Computed values

[RPBE] (31-43) twin–matrix interface in WC-type WC (remark: not checked against measurements): grain boundary energy per unit area = 3.313 J/m^2